P vacancy near the interface of Al2O3 on InP(001) with In surface termination, 7.9 Å into the InP from interface 2, the lower cation-terminated (001) face of InP against Al2O3, at a site bonded to 4 In
functional: HSE06
remark: one site in one model; a metastable level; this method missed its lab check
thermodynamic charge transition level ε(+3/+2) referenced to the InP valence band maximum: 0.49 eV
distance below the InP CBM of the Fermi level at which charge states +3 and +2 have equal formation energy: 0.83 eV
+3/+2 trap level above the valence band edge of amorphous Al2O3: 1.73 eV
E_CBM(a-Al2O3) − ε(+3/+2): 3.71 eV
thermodynamic charge transition level ε(+2/+1) referenced to the InP valence band maximum: 0.16 eV
distance below the InP CBM of the Fermi level at which charge states +2 and +1 have equal formation energy: 1.16 eV